Within PBEsol, V5Mo7(100) (space group C2/m) (19.4 Å film) is found to have a work function Φ of 4.67 eV.

Within WC, the (11-20) surface of Sc4Ru2PdGa (space group R-3m) (9.1 Å film) is found to have a work function Φ of 3.30 eV.